Relaxed structures from a DFT study of these cases:
- an O vacancy with 2 N in place of 2 O beside it near the interface of amorphous ZrO2 on amorphous Al2O3
- an O vacancy near the interface of amorphous ZrO2 on amorphous Al2O3

They can include metastable forms and reference structures, such as a clean host or a free molecule. Learned potentials proposed many of the starting structures, and made any amorphous part.

A periodic cell (Al52N2O155Zr40, charge +1, net moment 1 μB), relaxed in r2SCAN:
249
Lattice="11 0 0 0 11 0 0 0 23.5601" pbc="T T T"
O 0.681 4.508 0.121
Zr 10.991 6.551 0.128
Al 3.253 7.13 0.072
Zr 4.597 2.264 0.434
Zr 1.081 9.454 0.375
O 9.588 3.083 0.506
O 3.69 5.401 0.541
O 7.053 7.256 0.523
O 2.278 0.14 0.59
Zr 8.108 1.779 0.847
O 10.063 8.277 1.029
Zr 4.446 9.992 1.047
Zr 8.012 8.918 1.078
O 1.633 7.521 1.26
O 4.334 7.767 1.417
O 8.572 10.923 1.431
O 7.389 4.97 1.601
O 0.821 1.934 1.666
O 6.278 9.817 1.772
Zr 5.288 5.793 1.887
O 4.326 1.073 2
O 4.959 3.667 2.025
Zr 10.961 3.806 2.143
O 10.211 5.86 2.087
O 0.757 9.73 2.411
O 6.942 1.601 2.619
O 3.312 9.868 2.715
Zr 2.038 0.581 2.777
Zr 10.57 7.989 3.03
O 1.566 4.285 3.099
O 8.464 8.888 3.135
Zr 2.877 7.922 3.211
Zr 8.193 5.256 3.428
O 3.852 6.136 3.365
O 6.574 6.649 3.405
O 9.437 3.542 3.547
Zr 7.348 10.743 3.479
Zr 5.149 2.386 3.6
O 1.166 6.976 3.94
O 3.238 1.616 4.106
O 9.049 0.634 4.195
O 6.872 3.833 4.247
O 9.331 6.863 4.377
O 0.947 0.679 4.493
O 6.005 9.47 4.454
Zr 2.593 5 4.615
O 4.343 3.919 4.722
Zr 7.415 7.871 4.891
Zr 8.324 2.408 5.001
O 10.842 8.888 4.968
O 6.486 1.317 5.136
O 3.314 8.381 5.106
Zr 10.356 10.755 5.563
O 1.785 3.382 5.677
O 7.464 5.853 5.697
O 8.379 9.622 5.704
Zr 2.317 1.372 5.97
Zr 10.871 7.06 5.97
Zr 5.716 4.729 6.055
Zr 4.698 9.384 6.102
O 4.127 0.359 6.2
O 1.606 5.94 6.25
O 9.968 1.804 6.3
O 10.201 5.081 6.267
O 4.147 5.943 6.54
O 7.707 3.3 6.74
O 6.426 8.197 6.654
O 1.276 10.792 6.78
O 4.852 3.187 7.225
Zr 0.733 4.072 7.267
Zr 5.747 1.326 7.42
O 9.218 7.271 7.371
Zr 8.453 5.125 7.481
Zr 7.774 9.509 7.617
O 9.892 10.307 7.642
O 7.741 0.626 7.781
Zr 2.828 6.862 7.817
O 0.685 7.922 7.779
O 1.579 2.266 7.94
O 3.494 8.794 7.916
O 5.758 10.255 7.852
O 6.436 5.173 8.058
Zr 9.478 1.531 8.284
O 9.995 3.633 8.379
Zr 0.785 9.944 8.509
O 1.419 5.434 8.634
O 3.96 0.941 8.739
Zr 5.125 4.068 9.136
O 6.147 2.251 9.262
Zr 10.052 7.362 9.327
O 8.85 5.654 9.445
O 4.028 5.95 9.409
Zr 4.291 10.046 9.5
O 10.894 0.666 9.566
O 8.442 8.736 9.58
Zr 2.374 1.783 9.792
O 5.613 8.36 9.758
O 3.223 3.632 9.921
O 2.221 10.459 9.912
O 8.887 2.228 10.137
O 2.297 7.427 10.236
O 0.077 8.854 10.187
O 0.799 3.711 10.595
Zr 9.697 4.05 10.559
Zr 2.079 5.357 10.58
O 5.983 10.704 10.624
O 10.8 6.159 10.999
Zr 4.472 7.221 11.013
Zr 7.055 9.04 11.03
O 5.835 3.997 11.069
Zr 6.054 1.677 11.247
O 4.021 1.45 11.394
Zr 10.064 0.858 11.538
O 3.781 9.078 11.46
Zr 1.611 9.057 11.622
O 1.463 1.484 11.685
N 6.488 6.94 11.908
O 8.066 0.62 11.95
O 8.418 4.516 12.101
Al 6.73 5.058 12.081
O 3.326 5.954 12.22
O 10.264 2.72 12.284
Al 0.968 3.147 12.321
O 10.954 10.174 12.355
Al 2.924 1.282 12.829
Al 10.885 6.332 12.785
O 1.216 7.508 13.005
O 0.804 4.829 13.076
N 7.414 9.067 13.13
O 6.41 2.175 13.17
O 2.158 10.519 13.327
Al 7.548 7.196 13.439
O 2.321 2.938 13.492
Al 8.055 1.416 13.614
O 9.233 6.403 13.606
Al 2.825 6.66 13.817
O 4.251 0.7 13.93
O 9.79 0.786 13.881
O 6.806 5.047 13.904
Al 8.549 4.617 14.074
Al 0.351 10.757 14.07
O 3.524 8.271 14.203
Al 3.562 10.07 14.41
O 8.664 2.911 14.475
Al 5.601 1.506 14.716
O 4.478 6.04 14.661
O 7.111 0.482 14.824
Al 1.615 4.1 14.789
Al 6.967 9.724 14.856
O 0.877 1.272 15.039
Al 10.25 2.191 15.065
O 6.794 7.432 15.077
Al 5.589 4.843 15.224
O 2.024 5.84 15.226
Al 4.894 7.691 15.265
O 10.87 3.929 15.384
O 5.238 9.56 15.378
O 10.856 9.726 15.413
O 5.33 3.118 15.465
O 8.477 5.294 15.947
O 8.286 9.248 15.936
O 2.955 10.714 15.945
O 2.411 3.195 16.147
Al 2.216 1.337 16.198
Al 8.26 7.439 16.237
O 10.028 7.152 16.411
O 9.692 1.323 16.518
Al 10.274 5.24 16.575
Al 9.38 10.522 16.556
O 5.195 0.969 16.721
Al 0.102 8.537 16.692
O 4.367 7.53 16.935
Al 2.259 6.273 16.982
O 5.935 5.016 17.051
Al 4.385 10.398 17.06
Al 5.516 2.611 17.194
O 1.661 7.956 17.329
O 7.264 2.91 17.516
Al 7.705 4.707 17.5
O 0.736 5.521 17.516
O 8.063 0.076 17.843
Al 8.551 1.751 17.759
O 7.391 7.267 17.767
O 10.384 9.768 17.829
O 2.527 1.55 17.912
Al 2.571 3.399 17.935
O 3.229 5.218 18.039
O 9.592 4.399 18.075
Al 5.659 7.798 18.075
O 5.649 9.575 18.141
O 3.092 10.118 18.389
O 4.449 3.201 18.527
Al 4.944 5.075 18.605
Al 2.209 8.707 18.846
Al 7.038 10.266 18.971
O 1.185 3.565 19.104
Al 0.176 5.068 19.199
O 7.639 5.15 19.252
Al 2.693 0.533 19.443
O 9.124 2.125 19.352
O 5.343 6.677 19.381
Al 10.721 10.415 19.441
Al 8.023 6.967 19.512
O 0.874 0.675 19.738
O 9.756 6.891 19.669
Al 8.823 3.891 19.798
O 7.672 8.851 19.775
O 0.739 9.028 19.821
O 1.155 6.271 20.123
O 3.076 7.949 20.156
O 6.697 0.481 20.278
O 2.768 2.044 20.438
Al 1.009 2.349 20.383
O 5.342 4.483 20.412
Al 3.994 3.258 20.558
Al 0.051 7.59 20.575
O 9.449 10.823 20.574
Al 8.264 1.335 20.742
O 10.286 4.282 20.726
O 3.728 10.667 20.781
Al 2.7 6.332 20.994
O 7.87 3.108 21.119
Al 5.692 6.103 21.194
O 7.265 6.944 21.226
O 2.979 4.544 21.332
Al 3.938 8.91 21.402
Al 5.261 0.316 21.454
Al 7.217 8.678 21.471
O 5.068 2.259 21.585
O 5.642 9.386 21.714
Al 6.376 3.475 21.881
O 4.299 6.97 21.954
O 0.413 2.409 22.08
O 0.057 8.093 22.287
Al 9.489 10.636 22.33
O 8.416 1.012 22.505
Al 10.298 3.847 22.538
O 6.309 5.078 22.622
O 1.914 6.353 22.632
O 8.382 9.298 22.618
O 9.353 5.491 22.94
O 3.068 8.931 23.046
Al 2.445 4.544 23.092
O 0.021 10.966 23.09
O 5.059 0.373 23.23
O 2.716 2.77 23.424
Al 1.224 1.527 23.491
O 6.553 2.704 23.535
Al 7.691 5.71 23.533

A periodic cell (Al52N2O155Zr40, charge +1, net moment 1 μB), relaxed in r2SCAN:
249
Lattice="11 0 0 0 11 0 0 0 23.5601" pbc="T T T"
O 0.672 4.507 0.122
Zr 10.981 6.55 0.128
Al 3.242 7.13 0.07
Zr 4.58 2.269 0.444
Zr 1.069 9.45 0.374
O 9.578 3.082 0.51
O 3.68 5.396 0.534
O 7.048 7.255 0.532
O 2.265 0.138 0.59
Zr 8.097 1.781 0.864
O 10.053 8.273 1.029
Zr 4.431 9.994 1.044
Zr 8.004 8.918 1.08
O 1.629 7.516 1.251
O 4.324 7.763 1.413
O 8.563 10.924 1.434
O 7.373 4.961 1.61
O 0.807 1.933 1.667
O 6.266 9.82 1.764
Zr 5.269 5.79 1.894
O 4.318 1.07 2.002
O 4.94 3.664 2.034
O 10.212 5.86 2.083
Zr 10.948 3.807 2.15
O 0.747 9.713 2.412
O 6.928 1.597 2.631
O 3.298 9.864 2.707
Zr 2.014 0.571 2.777
Zr 10.551 7.971 3.033
O 1.551 4.276 3.105
O 8.444 8.88 3.135
Zr 2.854 7.915 3.197
Zr 8.161 5.237 3.448
O 3.829 6.127 3.361
O 6.547 6.636 3.409
O 9.415 3.529 3.545
Zr 7.321 10.73 3.48
Zr 5.126 2.379 3.608
O 1.148 6.961 3.932
O 3.211 1.608 4.102
O 9.019 0.614 4.204
O 6.849 3.814 4.259
O 9.306 6.845 4.373
O 5.984 9.455 4.448
O 0.917 0.663 4.487
Zr 2.574 4.998 4.624
O 4.321 3.909 4.729
Zr 7.394 7.857 4.895
Zr 8.305 2.391 5.005
O 10.818 8.867 4.969
O 6.455 1.302 5.144
O 3.286 8.373 5.086
Zr 10.326 10.731 5.568
O 1.767 3.371 5.675
O 7.444 5.827 5.693
O 8.354 9.593 5.713
Zr 2.281 1.356 5.962
Zr 10.841 7.039 5.974
Zr 5.682 4.726 6.07
Zr 4.67 9.361 6.089
O 4.095 0.34 6.186
O 10.179 5.05 6.249
O 9.952 1.785 6.298
O 1.58 5.931 6.256
O 4.117 5.932 6.542
O 6.393 8.167 6.646
O 7.705 3.262 6.755
O 1.241 10.773 6.774
O 4.836 3.174 7.241
Zr 0.705 4.052 7.265
Zr 5.711 1.296 7.387
O 9.201 7.226 7.364
Zr 8.44 5.1 7.483
Zr 7.735 9.48 7.63
O 9.854 10.294 7.639
O 7.703 0.603 7.782
Zr 2.789 6.846 7.841
O 0.65 7.912 7.781
O 5.727 10.231 7.829
O 1.557 2.24 7.929
O 3.453 8.776 7.885
O 6.42 5.151 8.059
Zr 9.429 1.532 8.276
O 9.975 3.62 8.377
Zr 0.738 9.931 8.503
O 1.371 5.416 8.634
O 3.949 0.902 8.729
Zr 5.107 4.066 9.155
O 6.128 2.206 9.255
Zr 10.036 7.339 9.332
O 8.832 5.63 9.448
O 3.999 5.915 9.414
Zr 4.254 9.977 9.477
O 10.839 0.657 9.561
O 8.421 8.677 9.553
O 5.567 8.327 9.718
Zr 2.374 1.753 9.764
O 3.193 3.607 9.914
O 2.184 10.442 9.89
O 8.855 2.241 10.137
O 2.236 7.407 10.187
O 0.034 8.857 10.193
O 0.75 3.736 10.609
Zr 9.66 4.058 10.58
Zr 2.068 5.355 10.574
O 5.952 10.639 10.611
O 10.745 6.162 11.025
Zr 4.508 7.203 11.04
Zr 6.028 1.566 11.148
O 5.794 3.954 11.065
Zr 7.058 8.986 11.06
O 4.007 1.423 11.369
O 3.727 9.061 11.44
Zr 10.043 0.842 11.521
Zr 1.591 9.04 11.598
O 1.461 1.488 11.651
O 8.014 0.672 11.951
N 6.356 7.165 11.989
O 8.415 4.397 12.191
O 3.273 5.961 12.223
O 10.264 2.667 12.309
Al 0.955 3.137 12.308
O 10.952 10.195 12.358
Al 6.72 4.118 12.483
Al 2.911 1.283 12.801
Al 10.87 6.332 12.799
O 1.192 7.516 13.011
O 6.463 2.414 13.077
O 0.774 4.815 13.092
N 7.509 8.989 13.114
O 2.163 10.55 13.323
Al 7.48 7.089 13.434
O 2.31 2.934 13.481
Al 8.075 1.46 13.594
O 9.229 6.362 13.63
Al 2.81 6.684 13.816
O 4.29 0.736 13.877
O 9.753 0.77 13.916
O 6.839 5.052 13.989
Al 0.34 10.767 14.068
Al 8.649 4.657 14.198
O 3.508 8.29 14.212
Al 3.579 10.092 14.378
O 8.646 2.918 14.521
O 7.045 0.522 14.698
O 4.468 6.056 14.675
Al 5.556 1.512 14.796
Al 1.587 4.121 14.767
Al 6.988 9.739 14.752
O 0.86 1.289 15.035
Al 10.238 2.192 15.076
O 6.787 7.388 15.112
O 2.007 5.856 15.221
Al 5.589 4.907 15.297
Al 4.902 7.72 15.251
O 5.26 9.586 15.328
O 10.827 3.965 15.379
O 10.86 9.746 15.428
O 5.343 3.16 15.467
O 8.256 9.305 15.92
O 2.988 10.765 15.913
O 8.49 5.291 15.997
O 2.38 3.218 16.137
Al 2.2 1.361 16.187
Al 8.242 7.505 16.242
O 10.008 7.181 16.421
O 9.704 1.343 16.545
Al 10.27 5.272 16.609
Al 9.378 10.543 16.558
O 5.212 1.007 16.685
Al 0.096 8.554 16.7
O 4.377 7.574 16.927
Al 2.252 6.29 16.972
Al 4.393 10.415 17.04
O 5.938 5.028 17.095
Al 5.529 2.653 17.209
O 1.658 7.972 17.325
O 7.273 2.932 17.539
Al 7.714 4.73 17.542
O 0.737 5.541 17.526
O 8.057 0.107 17.847
Al 8.563 1.775 17.783
O 7.395 7.292 17.78
O 10.363 9.776 17.838
O 2.534 1.567 17.898
Al 2.566 3.416 17.927
O 3.229 5.237 18.024
O 9.605 4.423 18.113
Al 5.663 7.828 18.077
O 5.652 9.611 18.128
O 3.091 10.135 18.363
O 4.441 3.216 18.527
Al 4.929 5.101 18.629
Al 2.214 8.722 18.841
Al 7.035 10.292 18.975
O 1.189 3.575 19.104
Al 0.182 5.074 19.211
O 7.645 5.174 19.284
Al 2.69 0.545 19.43
O 9.131 2.147 19.377
O 5.34 6.705 19.383
Al 10.715 10.426 19.446
Al 8.02 6.996 19.527
O 0.87 0.69 19.719
O 9.749 6.929 19.685
Al 8.829 3.914 19.829
O 7.655 8.876 19.781
O 0.746 9.047 19.819
O 1.154 6.288 20.12
O 3.075 7.96 20.151
O 6.691 0.502 20.282
O 2.766 2.049 20.432
Al 1.007 2.356 20.384
O 5.325 4.505 20.408
Al 3.986 3.268 20.562
Al 0.056 7.611 20.579
O 9.446 10.837 20.581
O 10.298 4.3 20.744
Al 8.261 1.349 20.756
O 3.723 10.674 20.765
Al 2.695 6.341 20.996
O 7.87 3.124 21.138
Al 5.691 6.117 21.201
O 7.255 6.967 21.233
O 2.964 4.549 21.328
Al 3.929 8.92 21.402
Al 5.248 0.329 21.454
Al 7.205 8.697 21.477
O 5.064 2.273 21.583
O 5.63 9.402 21.719
Al 6.374 3.478 21.902
O 4.289 6.975 21.953
O 0.403 2.407 22.078
O 0.06 8.107 22.292
Al 9.479 10.646 22.339
O 8.402 1.018 22.514
Al 10.293 3.847 22.55
O 6.306 5.086 22.622
O 1.903 6.353 22.628
O 8.375 9.306 22.621
O 9.341 5.49 22.946
O 3.058 8.934 23.042
Al 2.433 4.544 23.089
O 0.011 10.97 23.096
O 5.034 0.383 23.226
O 2.702 2.769 23.419
Al 1.211 1.525 23.494
O 6.539 2.705 23.547
Al 7.684 5.707 23.551

A periodic cell (Al52N2O155Zr40, charge +2), relaxed in r2SCAN:
249
Lattice="11 0 0 0 11 0 0 0 23.5601" pbc="T T T"
O 0.664 4.487 0.121
Zr 10.968 6.527 0.122
Al 3.23 7.106 0.071
Zr 4.572 2.233 0.422
Zr 1.061 9.431 0.351
O 9.572 3.066 0.51
O 3.666 5.377 0.541
O 7.024 7.234 0.509
O 2.262 0.118 0.578
Zr 8.095 1.764 0.853
O 10.033 8.248 1.013
Zr 7.988 8.887 1.073
Zr 4.42 9.968 1.052
O 1.603 7.505 1.271
O 4.31 7.734 1.422
O 8.537 10.902 1.448
O 7.365 4.948 1.589
O 0.804 1.918 1.651
O 6.255 9.786 1.764
Zr 5.28 5.765 1.865
O 4.318 1.033 1.991
O 4.925 3.635 2.03
Zr 10.965 3.791 2.144
O 10.19 5.833 2.077
O 0.706 9.742 2.379
O 6.931 1.583 2.646
O 3.274 9.823 2.722
Zr 1.986 0.54 2.752
Zr 10.571 7.989 3.005
O 1.571 4.272 3.094
O 8.453 8.876 3.13
Zr 2.882 7.869 3.215
Zr 8.193 5.247 3.408
O 3.866 6.081 3.375
O 6.57 6.649 3.373
Zr 7.346 10.713 3.454
Zr 5.122 2.343 3.574
O 9.427 3.534 3.55
O 1.151 6.986 3.932
O 3.211 1.544 4.088
O 9.017 0.639 4.184
O 6.847 3.814 4.226
O 9.333 6.855 4.352
O 5.977 9.454 4.425
O 0.883 0.687 4.456
Zr 2.62 4.941 4.628
O 4.32 3.795 4.785
Zr 7.41 7.847 4.863
O 10.804 8.888 4.945
Zr 8.314 2.41 4.982
O 3.297 8.305 5.146
O 6.44 1.312 5.186
Zr 10.316 10.746 5.545
O 7.491 5.823 5.623
O 1.712 3.35 5.664
O 8.323 9.648 5.698
Zr 2.261 1.366 5.917
Zr 10.858 7.049 5.928
Zr 5.746 4.691 6.024
Zr 4.705 9.36 6.062
O 4.093 0.371 6.249
O 1.574 5.892 6.205
O 9.919 1.785 6.304
O 10.197 5.067 6.27
O 4.107 5.865 6.439
O 6.411 8.151 6.618
O 7.693 3.309 6.729
O 1.236 10.796 6.737
Zr 5.721 1.308 7.29
Zr 0.726 4.064 7.286
O 9.21 7.28 7.342
O 4.991 3.207 7.357
Zr 8.459 5.136 7.458
Zr 7.754 9.468 7.614
O 9.844 10.327 7.617
Zr 2.805 6.88 7.671
O 0.695 7.951 7.709
O 5.76 10.218 7.77
O 7.643 0.657 7.936
O 3.538 8.774 7.884
O 1.696 2.271 7.96
O 6.453 5.31 7.951
Zr 9.439 1.496 8.29
O 9.994 3.597 8.375
Zr 0.778 9.984 8.494
O 1.346 5.506 8.619
O 4.254 1.046 8.875
Zr 5.171 4.329 9.178
O 3.898 6.063 9.248
Zr 10.111 7.354 9.288
O 8.89 5.652 9.425
Zr 4.339 10.019 9.438
O 10.859 0.61 9.548
O 8.514 8.736 9.564
Zr 2.509 1.839 9.808
O 5.734 8.363 9.801
O 2.29 10.546 9.781
O 6.3 2.866 9.892
O 3.31 3.723 10.003
O 0.148 8.841 10.146
O 8.963 2.186 10.177
O 2.332 7.483 10.316
Zr 9.726 4.031 10.524
O 6.001 10.704 10.546
O 0.832 3.71 10.563
Zr 2.075 5.401 10.559
O 5.715 5.418 10.898
Zr 4.49 7.232 10.934
O 10.829 6.162 10.998
Zr 7.221 9.205 11.06
Zr 5.995 1.557 11.286
O 3.978 1.496 11.445
O 3.809 9.163 11.414
Zr 10.125 0.85 11.514
O 1.458 1.474 11.642
Zr 1.67 9.056 11.61
O 8.085 0.41 11.919
O 8.413 4.546 12.044
Al 6.923 5.436 12.06
O 3.324 6.003 12.201
O 10.285 2.734 12.296
Al 0.994 3.149 12.293
N 6.65 7.478 12.292
O 10.979 10.158 12.327
Al 10.952 6.323 12.779
Al 2.89 1.255 12.854
O 0.886 4.831 13.04
O 1.229 7.537 13.014
O 6.448 2.166 13.121
N 7.39 8.716 13.085
O 2.159 10.523 13.341
O 2.302 2.891 13.504
Al 8.069 1.32 13.555
O 9.366 6.289 13.685
Al 2.831 6.664 13.794
Al 7.716 7.034 13.824
O 4.277 0.673 13.9
O 9.799 0.745 13.855
O 6.931 5.223 13.889
Al 8.642 4.525 14.088
Al 0.353 10.716 14.059
O 3.503 8.265 14.231
O 8.636 2.821 14.431
Al 3.566 10.06 14.411
O 4.54 6.05 14.65
O 7.073 0.364 14.681
Al 5.62 1.479 14.7
Al 1.622 4.09 14.773
Al 6.923 9.615 14.793
O 0.86 1.233 15.047
Al 10.246 2.155 15.032
Al 5.662 4.874 15.227
O 2.061 5.824 15.211
O 10.846 3.916 15.315
O 6.824 7.432 15.306
Al 4.853 7.682 15.317
O 5.422 3.135 15.408
O 5.226 9.524 15.384
O 10.85 9.697 15.411
O 8.493 5.132 15.941
O 8.279 9.317 15.905
O 2.969 10.724 15.938
O 2.398 3.178 16.138
Al 2.199 1.327 16.197
O 9.676 1.332 16.511
O 9.946 7.158 16.479
Al 8.237 7.626 16.46
O 5.222 0.979 16.648
Al 10.246 5.202 16.567
Al 9.397 10.545 16.55
Al 0.088 8.519 16.701
Al 2.264 6.26 16.975
O 4.317 7.509 16.979
O 5.952 5.007 17.059
Al 4.384 10.422 17.062
Al 5.532 2.622 17.157
O 1.641 7.938 17.327
O 7.265 2.884 17.534
Al 7.719 4.663 17.513
O 0.724 5.507 17.474
Al 8.554 1.738 17.782
O 10.366 9.758 17.826
O 8.068 0.063 17.861
O 2.543 1.532 17.904
Al 2.581 3.381 17.927
O 7.338 7.304 17.889
O 3.221 5.194 18.033
O 9.606 4.386 18.1
Al 5.59 7.805 18.142
O 5.637 9.587 18.151
O 3.085 10.108 18.379
O 4.459 3.183 18.493
Al 4.936 5.047 18.607
Al 2.199 8.697 18.839
Al 7.036 10.262 18.999
O 1.185 3.548 19.081
Al 0.18 5.045 19.176
O 7.64 5.136 19.261
Al 2.679 0.52 19.441
O 9.122 2.12 19.372
O 5.291 6.644 19.412
Al 10.706 10.405 19.444
Al 8.003 6.95 19.577
O 0.859 0.67 19.717
O 9.732 6.901 19.693
Al 8.828 3.885 19.822
O 7.655 8.858 19.826
O 0.73 9.021 19.814
O 1.147 6.264 20.095
O 3.062 7.944 20.155
O 6.683 0.483 20.291
O 2.753 2.036 20.428
Al 0.99 2.343 20.372
O 5.338 4.446 20.413
Al 3.978 3.241 20.574
Al 0.047 7.583 20.573
O 9.438 10.817 20.578
O 10.302 4.271 20.729
Al 8.256 1.327 20.759
O 3.706 10.655 20.781
Al 2.682 6.32 20.988
O 7.876 3.104 21.148
Al 5.654 6.072 21.21
O 2.965 4.534 21.328
O 7.225 6.923 21.254
Al 3.91 8.901 21.409
Al 5.241 0.298 21.457
Al 7.182 8.661 21.504
O 5.048 2.239 21.6
O 5.611 9.373 21.725
Al 6.365 3.45 21.891
O 4.269 6.952 21.963
O 0.395 2.388 22.071
O 0.055 8.086 22.286
Al 9.472 10.617 22.33
O 8.399 0.991 22.518
Al 10.283 3.823 22.539
O 6.272 5.05 22.636
O 1.888 6.334 22.627
O 8.363 9.283 22.629
O 9.333 5.471 22.929
Al 2.425 4.524 23.087
O 3.045 8.909 23.051
O 0.003 10.951 23.085
O 5.033 0.346 23.23
O 2.696 2.749 23.409
Al 1.206 1.506 23.477
O 6.533 2.677 23.546
Al 7.67 5.689 23.521
